DFT results

Al8Ir2V (Immm), recoil-free γ-ray resonance absorption by iridium-193 by DFT (r2SCAN) => Ir isomer shift relative to Ir metal 0.48 mm/s